Calculated properties

r²SCAN+U+rVV10 gives C2H10MoN2O10S2 (C2/c) an electron mass (at 4° from c) of 4.8 m_e, an electron mass (along b) of 32 m_e and an electron mass (at 4° from the normal to the bc plane) of 50 m_e. DFT-r2SCAN gives Os4Nd3Ge13 (Pm-3n) a volume of 19.0 Å³/atom.